Computed values

1. MgZnO2 [No. 6]: PBEsol+D3(BJ) (remark: doubtful: it includes the strain energy of another functional's geometry) E − E(Pna21) 1.05 meV atom⁻¹